We ran LAK with a full core hole on r²SCAN geometries on an O atom (neighbours Ga at 1.84 Å (which has 4 O), Ga at 1.85 Å (4 O), In at 2.15 Å (6 O)) in amorphous InGaZnO4 quenched at 3 K/ps (sample 2, generated by quenching, no defect introduced, smeared by 1 eV, energy axis anchored to the peak position measured for ZnO) (remark: such values missed their lab check; a learned potential made the glass) and found that its E_onset (O K-edge, σ = 0.25 Mb) is 532.42 eV, its O K-edge XAS centroid (528–548 eV) is 538.86 eV, its O K-edge XAS peak position (1st of 4 peaks) is 533.7 eV, its O K-edge absorption peak energy (2nd of 4 peaks) is 536.2 eV, its O K-edge absorption peak energy (3rd of 4 peaks) is 539.1 eV and its O K-edge XANES peak energy (peak 4 of 4) is 547.2 eV.